Calculated properties

According to rev-vdW-DF2, MoO(NH)Cl₂* → MoONCl₂* + H* on the Mo/N-terminated β-Mo₂N(001) surface has a N-H distance in the transition state (breaking bond) of 1.44 Å, a magnitude of the transition state's imaginary frequency (rigid slab) of 1371 cm-1, a net Bader charge on the adsorbate in the transition state of -1.68 e and a zero-point correction to the forward barrier of -0.16 eV. According to rev-vdW-DF2, the dissociation of adsorbed CNH₂ into adsorbed CNH and H on Mo(110) has a N-H distance in the transition state (breaking bond) of 1.29 Å, a magnitude of the transition state's imaginary frequency (rigid slab) of 1178 cm-1, a net Bader charge on the adsorbate in the transition state of -1.02 e and a zero-point correction to the forward barrier of -0.21 eV. At the rev-vdW-DF2 level, the reaction Ta((CH3)3CNH)(NH2)* → Ta((CH3)3CN)(NH2)* + H* on N-terminated ε-TaN(10-11) (remark: the barrier may be too low, as DFT didn't follow the whole path) shows a N-H distance in the transition state (breaking bond) of 1.39 Å, a magnitude of the transition state's imaginary frequency (rigid slab) of 1287 cm-1, a net Bader charge on the adsorbate in the transition state of -0.46 e and a zero-point correction to the forward barrier of -0.17 eV. According to rev-vdW-DF2, the reaction Ti(NH3)F2* → Ti(NH2)F2* + H* on N/Ti-terminated TiN(100) (remark: the barrier may be too low, as DFT didn't follow the whole path) has a N-H distance in the transition state (breaking bond) of 1.41 Å, a magnitude of the transition state's imaginary frequency (rigid slab) of 1156 cm-1, a net Bader charge on the adsorbate in the transition state of -0.28 e and a zero-point correction to the forward barrier of -0.17 eV.